Within PBEsol+DMFT, MnCr2GeS6 in R3 (R3 order with 100% unlike pairs) is found to have a largest long-lived d-shell local moment in the paramagnetic state of 4.353 μB and a largest instantaneous d-shell magnetic moment of 4.414 μB.
PbHgS2 in P21/m was studied in DFT-LDA, where its CBM effective mass equals 0.15 mₑ.